Q: What does MGGAC give for monoclinic Cs2NaRhI4Br2 (C2/m) (remark: doubtful)?
A: The effective mass of electrons is 1.23 m₀.

Q: What does BLYP+U give for Cd5SSe4 (R3m)?
A: The effective mass of electrons is 0.04 m₀.

Q: What does HSE06 give for rhombohedral ordered Mg0.2Hg0.6Zn0.2Te (R3m)?
A: The effective mass of electrons is 0.05 m₀.

Q: What does r2SCAN give for MgAg2GeS4 (I-4)?
A: The effective mass of electrons is 0.22 m₀.

Task: estimate the HISS result for Na2MnSnCl6 (R3) (remark: doubtful).
Answer: effective mass of electrons 0.94 m₀

Q: What does r2SCAN give for monoclinic SnCdS2 (C2) (remark: doubtful: it relaxed to a cell whose proportions differ from the given one's by over 8%)?
A: The effective mass of electrons is 0.37 m₀.

Q: What does HSE06+D3(BJ) give for rhombohedral calcium thioaluminate (CaAl2S4) (R-3m)?
A: The effective mass of electrons is 0.29 m₀.

Q: What does r2SCAN give for monoclinic ordered In1.5Ga0.5S2Te (Cm)?
A: The effective mass of electrons is 0.25 m₀.